Crystal, Symmetry, Functional, Result
Hf6ON2, "P-31m, No. 162", DFT (r2SCAN), avg. Bader charge (Hf) 0.91 e; avg. Bader charge (O) -1.51 e; avg. Bader charge (N) -1.96 e
Rb2K2OsO4, "C2/m, No. 12", DFT (r2SCAN), avg. Bader charge (Rb) 0.82 e; avg. Bader charge (K) 0.82 e; avg. Bader charge (Os) 1.54 e; avg. Bader charge (O) -1.21 e
TiNbPdCu, P4mm, DFT (r2SCAN), avg. Bader charge (Ti) 1.26 e; avg. Bader charge (Nb) 0.20 e; avg. Bader charge (Pd) -1.02 e; avg. Bader charge (Cu) -0.44 e
Zn2InGa2, "I4/mmm, No. 139", DFT (r2SCAN), avg. Bader charge (Zn) -0.13 e; avg. Bader charge (In) 0.34 e; avg. Bader charge (Ga) -0.04 e
Ca2MgIn8, "P4/mmm, No. 123", DFT (r2SCAN), avg. Bader charge (Ca) 1.30 e; avg. Bader charge (Mg) 1.49 e; avg. Bader charge (In) -0.51 e
NdAlGe2O7, P21/c, DFT (r2SCAN), avg. Bader charge (Nd) 2.31 e; avg. Bader charge (Al) 2.59 e; avg. Bader charge (Ge) 2.49 e; avg. Bader charge (O) -1.41 e
Te2Se, "Pnnm, No. 58", r²SCAN+rVV10, avg. Bader charge (Te) 0.10 e; avg. Bader charge (Se) -0.20 e
Rb2Ti(IO3)6, "R-3, No. 148", DFT (r2SCAN), avg. Bader charge (Rb) 0.90 e; avg. Bader charge (Ti) 2.41 e; avg. Bader charge (I) 2.72 e; avg. Bader charge (O) -1.14 e
Cu9Ga2Ge, "P4/mmm, No. 123", DFT (r2SCAN), avg. Bader charge (Cu) -0.04 e; avg. Bader charge (Ga) 0.24 e; avg. Bader charge (Ge) -0.12 e
Ti4Mo2In3C3, "C2/c, No. 15", DFT (r2SCAN), avg. Bader charge (Ti) 1.47 e; avg. Bader charge (Mo) 0.73 e; avg. Bader charge (In) -0.60 e; avg. Bader charge (C) -1.86 e
ZrRhPt, P63/mmc, DFT (r2SCAN), avg. Bader charge (Zr) 1.80 e; avg. Bader charge (Rh) -0.84 e; avg. Bader charge (Pt) -0.96 e
CsMgBiPo3, "P21/m, No. 11", r²SCAN+rVV10, avg. Bader charge (Cs) 0.76 e; avg. Bader charge (Mg) 1.56 e; avg. Bader charge (Bi) 0.66 e; avg. Bader charge (Po) -0.99 e
NbAl, "P4/mmm, No. 123", DFT (r2SCAN), avg. Bader charge (Nb) 0.05 e; avg. Bader charge (Al) -0.05 e
NiCoPuO6, P-31c, r²SCAN+U, avg. Bader charge (Ni) 1.44 e; avg. Bader charge (Co) 1.50 e; avg. Bader charge (Pu) 2.73 e; avg. Bader charge (O) -0.95 e
Ba(VO)2(PO4)2, "P21/c, No. 14", r²SCAN+U, avg. Bader charge (Ba) 1.72 e; avg. Bader charge (V) 2.19 e; avg. Bader charge (P) 3.88 e; avg. Bader charge (O) -1.39 e
SrMgAu11, "C2/m, No. 12", DFT (r2SCAN), avg. Bader charge (Sr) 1.51 e; avg. Bader charge (Mg) 1.64 e; avg. Bader charge (Au) -0.29 e